reaction Ru(EtCp)2* → Ru(EtCp)* + (EtCp)* on Ru(10-15) precovered with 5.9 NH per nm², surface cell area 1.69 nm² / optB88-vdW//rev-vdW-DF2 (remark: the same calculation in rev-vdW-DF2 missed its lab check on clean surfaces' barriers; the barrier may be too high, as the path starts above the reactants' lowest state; the layer rearranges into a higher form than its reference, and a lower one may exist; the search may have missed a lower arrangement of the layer) / energy of the activated complex relative to the reactant in the gas phase: -0.87 eV / ΔEa,app (covered − clean), with gas-phase reference states: 1.99 eV